Calculated properties

* Al5As3S3 (space group #25): the RPA on formation and cohesion (on r2SCAN's orbitals) (remark: from grey As) RPA formation energy -0.94 eV per atom
* Ga2AlAsS3 (space group #8): the RPA on formation and cohesion (on r2SCAN's orbitals) RPA formation energy -0.85 eV per atom, cohesive energy E_coh from ACFDT-RPA 3.66 eV per atom